DFT results

ZnEt2 adsorbed on a free sheet of graphene, not dissociated, surface concentration 0.77E14 cm-2 / r2SCAN+rVV10 / shortest nonbonded Zn···C distance between adsorbate Zn and surface C: 3.46 Å